DFT-PBEsol gives (Be, Sn) co-doped layered hexagonal AlN with 12.5% Be and 12.5% Sn on the cation sites, layers held flat (fully relaxed Al36Be6Sn6N48 supercell, one special quasi-random structure) (remark: not checked against measurements) a total energy relative to the wurtzite structure of 247.1 meV per formula unit.

r2SCAN+rVV10 gives ZB AlN containing 8.33% boron and 8.33% lanthanum (cation basis) (fully relaxed Al40B4La4N48 supercell, one special quasi-random structure) (remark: not checked against measurements) a total energy relative to the wurtzite structure of 52.3 meV per formula unit.

HSE06 on r2SCAN+rVV10 geometries predicts that (Ca, Hf) co-doped layered hexagonal Al0.67Sc0.33N with 4.17% Ca and 4.17% Hf on the cation sites, layers held flat (fully relaxed Al28Sc16Hf2Ca2N48 supercell, one special quasi-random structure) (remark: not checked against measurements) has a total energy relative to the wurtzite structure of 56.5 meV per formula unit.

HSE06 on r2SCAN+rVV10 geometries gives layered hexagonal (held flat) ZnO with Hf on 4.17% of the cation sites and compensating vacancies on 4.17% of the cation sites (stress-free, one quasi-random Zn44Hf2O48 cell) (remark: not checked against measurements) a total energy relative to the wurtzite structure of 88.5 meV per formula unit.

DFT (r2SCAN) predicts that (Ca, Hf) co-doped layered hexagonal Al0.75Sc0.25N with 8.33% Ca and 8.33% Hf on the cation sites, layers held flat (fully relaxed Al28Sc12Hf4Ca4N48 supercell, one special quasi-random structure) (remark: not checked against measurements) has a total energy relative to the wurtzite structure of 88.3 meV per formula unit.

HSE06 on r2SCAN+rVV10 geometries gives cubic rocksalt (B1) Al0.75Sc0.25N with zinc and titanium substituting 8.33% and 8.33% of the cations, respectively (fully relaxed Al28Sc12Ti4Zn4N48 supercell, one special quasi-random structure) (remark: the same calculation in r2SCAN+rVV10 missed its lab check) a total energy relative to the wurtzite structure of 122.8 meV per formula unit.

DFT (r2SCAN) gives (Mg, Ge) co-doped layered hexagonal GaN with 25% Mg and 25% Ge on the cation sites, layers held flat (fully relaxed Ga24Mg12Ge12N48 supercell, one special quasi-random structure) (remark: not checked against measurements) a total energy relative to the wurtzite structure of 386.9 meV per formula unit.

DFT-PBEsol gives (Ga, Lu) co-doped layered hexagonal AlN with 4.17% Ga and 4.17% Lu on the cation sites, layers held flat (fully relaxed Al44Ga2Lu2N48 supercell, one special quasi-random structure) (remark: not checked against measurements) a total energy relative to the wurtzite structure of 191.8 meV per formula unit.

r2SCAN+rVV10 gives (Zn, Sn) co-doped layered hexagonal GaN with 16.7% Zn and 16.7% Sn on the cation sites, layers held flat (fully relaxed Ga32Zn8Sn8N48 supercell, one special quasi-random structure) (remark: not checked against measurements) a total energy relative to the wurtzite structure of 388.5 meV per formula unit.

DFT-PBEsol predicts that cubic rocksalt (B1) AlN with zinc and germanium substituting 8.33% and 8.33% of the cations, respectively (fully relaxed Al40Zn4Ge4N48 supercell, one special quasi-random structure) (remark: the same calculation in r2SCAN+rVV10 missed its lab check) has a total energy relative to the wurtzite structure of 308.8 meV per formula unit.

HSE06 on r2SCAN+rVV10 geometries gives layered hexagonal (held flat) Al0.75Sc0.25N with Be on 8.33% of the cation sites and O on 8.33% of the anion sites (stress-free, one quasi-random Al32Sc12Be4N44O4 cell) (remark: not checked against measurements) a total energy relative to the wurtzite structure of 119.3 meV per formula unit.